DFT results

* Al2O3 on cation-terminated In0.5Ga0.5As(001), In atom (bonded to 1 O at 2.37 Å, 2 As at 2.77 to 2.79 Å and 1 Al at 2.79 Å; 1.4 Å from the defect's centre; 0.1 Å into the amorphous Al2O3 from the interface) at an O vacancy (charge 0; 0.8 Å into the amorphous Al2O3 from the interface) in a stack: HSE06 ΔSCF (remark: atoms' shifts narrowly missed their lab check; one small model of the interface; the alloy is an ordered stand-in; atoms move off their sites; includes this model's interface dipole) In 3d BE shift (reference: mean line position inside defect-free In0.5Ga0.5As) 0.04 eV
* amorphous In-Ga-Zn-O (In:Ga:Zn = 3:2:1), In atom (neighbours O at 2.02, 2.03, 2.06 and 2.14 Å; nearest metal In at 3.22 Å; 2.37 Å from the defect) at an O vacancy (charge +2; the missing O was bonded to 4 In; nearest metals In at 2.2 Å, In at 2.4 Å, In at 2.5 Å, In at 2.5 Å and In at 3.0 Å): LAK ΔSCF on r2SCAN geometries (remark: not checked against measurements; a learned potential made the glass; without the cell's charged background, about 0.2 eV higher per unit of positive charge) In 3d binding energy relative to the average for indium in the defect-free film 0.45 eV
* a-InGaO (In:Ga = 2:1), In atom (neighbours O at 2.11, 2.13, 2.15, 2.24, 2.25 and 2.39 Å; nearest metal In at 3.35 Å; 3.11 Å from the defect) at interstitial H (charge +1; as a hydroxyl; nearest metals Ga at 2.4 Å, In at 2.6 Å, Ga at 2.9 Å, In at 2.9 Å and In at 3.1 Å): HSE06 ΔSCF on r2SCAN geometries (remark: not checked against measurements; a learned potential made the glass; without the cell's charged background, about 0.2 eV higher per unit of positive charge) In 3d binding energy relative to the average for indium in the defect-free film 0.38 eV
* amorphous In-Ga-Zn-O (In:Ga:Zn = 1:3:2), In atom (with a share of the trapped electrons; neighbours O at 2.08, 2.16, 2.24 and 2.33 Å; nearest metal In at 2.91 Å; 1.9 Å from the defect) at an O vacancy with one H 2.5 Å away (charge -1; as H on metal; the missing O was bonded to 2 In, 1 Ga and 1 Zn; the metals nearest to the vacant site are In at 1.8 Å, In at 1.9 Å, Ga at 2.3 Å, Zn at 2.5 Å and Zn at 3.7 Å): LAK ΔSCF on r2SCAN geometries (remark: not checked against measurements; a learned potential made the glass; metals trap two of the electrons, and in HSE06 such forms are almost never as stable as charge +1; without the cell's charged background, about 0.2 eV higher per unit of positive charge) In 3d binding energy relative to the average for indium in the defect-free film -0.35 eV
* amorphous In-Ga-Zn-O (In:Ga:Zn = 4:2:3), In atom (with a share of the trapped electrons; neighbours O at 2.14, 2.15 and 2.24 Å; nearest metal Zn at 2.52 Å; 1.83 Å from the defect) at an O vacancy with one H 2.7 Å away (charge -1; as H on metal; the missing O was bonded to 1 In, 1 Ga and 1 Zn; the metals nearest to the vacant site are Zn at 1.8 Å, In at 1.8 Å, In at 2.8 Å, In at 2.9 Å and Ga at 3.1 Å): r2SCAN ΔSCF (remark: not checked against measurements; a learned potential made the glass; metals trap two of the electrons, and in HSE06 such forms are almost never as stable as charge +1; without the cell's charged background, about 0.2 eV higher per unit of positive charge) In 3d binding energy relative to the average for indium in the defect-free film -0.52 eV
* amorphous In-Ga-Zn-O (In:Ga:Zn = 2:3:1), In atom (neighbours O at 2.05, 2.06, 2.14, 2.24, 2.48 and 2.55 Å; nearest metal Ga at 3.05 Å; 2.73 Å from the defect) at interstitial H (charge +1; as a hydroxyl; nearest metals Zn at 2.3 Å, Ga at 2.6 Å, In at 2.6 Å, In at 2.7 Å and Ga at 2.9 Å): HSE06 ΔSCF on r2SCAN geometries (remark: not checked against measurements; a learned potential made the glass; without the cell's charged background, about 0.2 eV higher per unit of positive charge) In 3d binding energy relative to the average for indium in the defect-free film 0.23 eV
* amorphous In-Ga-Zn-O (In:Ga:Zn = 5:1:3), In atom (neighbours O at 2.12, 2.12, 2.16, 2.19, 2.33 and 2.46 Å; nearest metal Zn at 3.23 Å; 3.67 Å from the defect) at interstitial H (charge +1; as a hydroxyl; nearest metals Ga at 2.3 Å, In at 2.5 Å, Ga at 2.8 Å, In at 2.9 Å and Zn at 3.0 Å): r2SCAN ΔSCF (remark: not checked against measurements; a learned potential made the glass; includes a lasting rearrangement of the glass; without the cell's charged background, about 0.2 eV higher per unit of positive charge) In 3d binding energy relative to the average for indium in the defect-free film -0.20 eV
* amorphous In-Ga-Zn-O (In:Ga:Zn = 4:1:1), In atom (with a share of the trapped electrons; neighbours O at 2.15, 2.20, 2.26, 2.37 and 2.51 Å; nearest metal Ga at 2.81 Å; 1.71 Å from the defect) at an O vacancy with one H 2.6 Å away (charge -1; as H on metal; the missing O was bonded to 3 In and 1 Zn; the metals nearest to the vacant site are Ga at 1.7 Å, In at 1.7 Å, In at 2.5 Å, In at 2.9 Å and Zn at 3.2 Å): HSE06 ΔSCF on r2SCAN geometries (remark: not checked against measurements; a learned potential made the glass; metals trap two of the electrons, and in HSE06 such forms are almost never as stable as charge +1; without the cell's charged background, about 0.2 eV higher per unit of positive charge) In 3d binding energy relative to the average for indium in the defect-free film -0.37 eV
* amorphous In-Ga oxide (In:Ga = 1:5), In atom (with a share of the trapped electrons; neighbours O at 2.15, 2.20, 2.33 and 2.34 Å; nearest metal Ga at 2.62 Å; 2.82 Å from the defect) at interstitial H (charge -1; as a hydroxyl; nearest metals Ga at 2.3 Å, Ga at 2.7 Å, Ga at 2.7 Å, Ga at 2.7 Å and In at 2.8 Å): r2SCAN ΔSCF (remark: not checked against measurements; a learned potential made the glass; metals trap two of the electrons, and in HSE06 such forms are almost never as stable as charge +1; includes a lasting rearrangement of the glass; without the cell's charged background, about 0.2 eV higher per unit of positive charge) In 3d binding energy relative to the average for indium in the defect-free film -0.26 eV
* amorphous In-Ga-Zn-O (In:Ga:Zn = 3:1:1), In atom (with a share of the trapped electrons; neighbours O at 2.22, 2.25, 2.29 and 2.44 Å; nearest metal Ga at 2.60 Å; 2.46 Å from the defect) at an O vacancy holding one H (charge -1; as H on metal; the missing O was bonded to 4 In; nearest metals In at 2.2 Å, In at 2.3 Å, In at 2.5 Å, In at 2.6 Å and Ga at 3.5 Å): LAK ΔSCF on r2SCAN geometries (remark: not checked against measurements; a learned potential made the glass; it may ionize in a larger cell; metals trap two of the electrons, and in HSE06 such forms are almost never as stable as charge +1; without the cell's charged background, about 0.2 eV higher per unit of positive charge) In 3d binding energy relative to the average for indium in the defect-free film -0.12 eV
* a-InZnO (In:Zn = 5:1), In atom (neighbours O at 2.12, 2.17, 2.18, 2.26 and 2.31 Å; H at 1.94 Å; nearest metal Zn at 3.22 Å; 1.94 Å from the defect) at interstitial H (charge -1; as H on metal; nearest metals In at 1.9 Å, In at 2.0 Å, In at 2.9 Å, In at 3.1 Å and In at 3.3 Å): HSE06 ΔSCF on r2SCAN geometries (remark: not checked against measurements; a learned potential made the glass; usually not the lowest form at this charge; includes a lasting rearrangement of the glass; without the cell's charged background, about 0.2 eV higher per unit of positive charge) In 3d binding energy relative to the average for indium in the defect-free film 0.11 eV
* HfO2/InP(001) stack (In-terminated substrate), In atom (bonded to 2 O at 2.06 to 2.32 Å and 2 P at 2.52 to 2.55 Å; 2.6 Å from the defect's centre; 0.8 Å into the InP from the interface) at interstitial H (charge +1; at the interface) in a stack: r2SCAN ΔSCF on HSE06 geometries (remark: atoms' shifts narrowly missed their lab check; one small model of the interface) In 3d core-level shift (CLS) referenced to the same atom in the defect-free cell 0.36 eV
* glassy In2O3, In atom (neighbours O at 2.08, 2.09, 2.17, 2.20, 2.25 and 2.42 Å; nearest metal In at 3.07 Å; 2.6 Å from the defect) at interstitial H (charge +1; as a hydroxyl; nearest metals In at 2.5 Å, In at 2.6 Å, In at 2.7 Å, In at 2.8 Å and In at 2.9 Å): r2SCAN ΔSCF (remark: not checked against measurements; a learned potential made the glass; without the cell's charged background, about 0.2 eV higher per unit of positive charge) In 3d binding energy relative to the average for indium in the defect-free film 0.26 eV
* amorphous InGaZnO4 of low density (4.75 g/cm³), In atom (with a share of the trapped electrons; neighbours O at 2.14, 2.22 and 2.27 Å; nearest metal Ga at 3.00 Å; 1.71 Å from the defect) at an O vacancy holding one H (charge -1; as H on metal; the missing O was bonded to 2 In, 1 Ga and 1 Zn; nearest metals In at 1.7 Å, Ga at 2.0 Å, In at 2.4 Å, Zn at 2.7 Å and Zn at 3.4 Å): r2SCAN ΔSCF (remark: not checked against measurements; a learned potential made the glass; it may ionize in a larger cell; metals trap two of the electrons, and in HSE06 such forms are almost never as stable as charge +1; without the cell's charged background, about 0.2 eV higher per unit of positive charge) In 3d binding energy relative to the average for indium in the defect-free film -0.46 eV
* amorphous In-Ga-Zn oxide (In:Ga:Zn = 10:1:1), In atom (with a share of the trapped electrons; neighbours O at 2.15, 2.16, 2.26 and 2.28 Å; nearest metal In at 3.10 Å; 4.09 Å from the defect) at interstitial H (charge -1; as a hydroxyl; nearest metals In at 2.7 Å, In at 2.8 Å, Zn at 2.9 Å, In at 3.2 Å and In at 3.3 Å): LAK ΔSCF on r2SCAN geometries (remark: not checked against measurements; a learned potential made the glass; it may ionize in a larger cell; metals trap two of the electrons, and in HSE06 such forms are almost never as stable as charge +1; without the cell's charged background, about 0.2 eV higher per unit of positive charge) In 3d binding energy relative to the average for indium in the defect-free film -0.17 eV
* amorphous In-Ga-Zn oxide (In:Ga:Zn = 2:1:3), metal atom (of those within 4 Å) whose 1s level changes most at interstitial H (charge +1): HSE06 ΔSCF on r2SCAN geometries (remark: not checked against measurements; a learned potential made the glass; without the cell's charged background, about 0.2 eV higher per unit of positive charge; some sites include a lasting rearrangement of the glass) average In 3d chemical shift for indium bonded to 5 O (6 sites, relative to the mean indium binding energy in the defect-free film) 0.32 eV, average In 3d chemical shift for indium bonded to 6 O (5 sites, relative to the mean indium binding energy in the defect-free film) 0.04 eV